crystal	symmetry	theory	result
Ca3Hf2ZrBi6	C2/m	PET-OMAD-S (machine-learned potential)	isotropic shear modulus μ (Hill approximation) 26.46 GPa; aggregate Young's modulus Y (VRH) 68.14 GPa; highest Γ-point phonon frequency of the simulation cell 178.7 1/cm; mixing enthalpy with respect to R3̄m CaZrBi₂ and R3̄m CaHfBi₂ 0.035 meV per atom; Poisson's ratio (Voigt–Reuss–Hill average) 0.287; longitudinal sound velocity v_l (polycrystalline) 3.184 km/s
TaW2Ge6	C222	r2SCAN+SOC	density of states N(E) averaged over approximately E_F ± 0.2 eV 0.324 states/eV per atom